Calculated properties

Measurements on bulk TaGe2 (C40, P6222) find a band gap of 0 eV (a metal, no gap). Calculations on the (11-20) surface plane of C40 TaGe2 (thickness t = 4.1 Å) with HSE06 yield a theoretical VBM–CBM gap of 0.00 eV. With PBEsol, we obtain for Ba substituting for Sr in Sr2VNbO6 (C2/m) (1 in 6) a D(E) averaged from about 0.4 eV below to about 0.4 eV above EF of 0.345 states/eV per atom, a spin polarisation in the vicinity of the Fermi level of 40.19 %, a net μ_spin per cell of 3.196 μ_B and a highest spin moment of any atom of 0.841 μ_B.